Computed values

Crystal, Symmetry, Case, Method, Remark, Result, observed
BaAl2Mn2O8, P-3, -, HSE06 hybrid DFT, -, theoretical band gap 2.45 eV, -
TiPdSi, P4/nmm, -, GGA-PBEsol, without LO-TO splitting, top zone-centre optical mode 370 1/cm, -
Ti5W4Al, P4/mmm, -, rVV10, -, density of states N(E) averaged over approximately EF ± 0.2 eV 1.236 states/eV per atom, -
In2Al5As4P3, R3m, -, r2SCAN meta-GGA, -, electron effective mass m* 0.35 m_e, -
Mn2Pt3Ni3, P1, -, GGA-PBEsol, -, average volume per atom 12.7 A^3/atom, -
Hf3Rh2PtAl3, P-62m, -, GGA-PBEsol, -, average volume per atom 16.9 A^3/atom, -
CuAgC4N6, Amm2, +1% equibiaxial strain in (001), OFR2, -, theoretical band gap 2.37 eV, -
ZrPd2CoSi4, Pm, -, OFR2, -, density of states N(E) averaged over approximately EF ± 0.2 eV 0.380 states/eV per atom, -
In2SeS, Cm, -, PET-OMat-S+D3(BJ) (machine-learned potential), doubtful: it relaxed to a cell whose proportions differ from the given one's by over 8%, E_f -0.55 eV/atom, -
K2N2F, C2/m, -, MS1, -, average volume per atom 19.1 A^3/atom, -
hematite (Fe2O3), -, under an applied pressure of 5 GPa, GGA-PBEsol, -, density of states N(E) averaged over approximately EF ± 0.2 eV 0.771 states/eV per atom; near-EF spin polarization -99.21 %; maximum local spin moment 0.935 μ_B, "Fe2O3 (α, corundum, R-3c) at ambient pressure: ordered moment 5 μB (for Fe, approximate, neutron diffraction)"
BaGd2Se3, C2/m, +0.8% equibiaxial strain in (100), r2SCAN meta-GGA, -, net magnetic moment μ 0.00 μ_B/atom, -